According to r²SCAN+rVV10, rutile IrO2(110)/fcc Au(100) has an ideal work of separation (W_sep) of 1.66 J/m², a minimum atom–atom distance between film and substrate of 2.14 Å and a work function of IrO2 minus that of Au of 0.944 eV.
At the r²SCAN+rVV10 with HSE06 band edges level, P-3m1 BaMg2As2(10-11) on P3121 Se(10-10), fit 2 shows a valence band lineup (BaMg2As2 measured from Se) of 0.608 eV and a conduction band lineup (BaMg2As2 measured from Se) of 0.606 eV.
According to r²SCAN+rVV10 with HSE06 band edges, I41/a CaWO4(001) on 4H SiC(11-20) has a valence band lineup (CaWO4 measured from SiC) of -2.75 eV and a conduction band lineup (CaWO4 measured from SiC) of -0.308 eV.
According to r²SCAN+rVV10, tetragonal ZrO2(001)/cubic Si(100), lattice match 2 has an ideal work of separation (W_sep) of 1.34 J/m², a minimum atom–atom distance between film and substrate of 1.71 Å and an interface dipole Δ of -0.510 eV.
According to r²SCAN+rVV10, 1:2 ordered perovskite Ba3MgNb2O9(0001)/rhombohedral MoS2(0001) has an ideal work of separation (W_sep) of 0.502 J/m², a minimum atom–atom distance between film and substrate of 2.81 Å and an interface dipole Δ of -0.878 eV.
At the r²SCAN+rVV10 with HSE06 band edges level, monolayer WSSe stacked on monolayer W0.75Mo0.25S2 (remark: this method failed a lab check: barrier for holes) shows a valence band lineup (W0.75Mo0.25S2 measured from WSSe) of -0.702 eV.
According to r²SCAN+rVV10, wurtz-stannite AgCd2GaS4(100)/cubic ScPdSb(110) has an ideal work of separation (W_sep) of 1.30 J/m², a minimum atom–atom distance between film and substrate of 2.48 Å and an interface dipole Δ of 0.753 eV.
According to r²SCAN+rVV10, cubic CdSe(100)/hexagonal CdS(10-10) has an ideal work of separation (W_sep) of 0.481 J/m², a minimum atom–atom distance between film and substrate of 2.55 Å and an interface dipole Δ of -0.361 eV.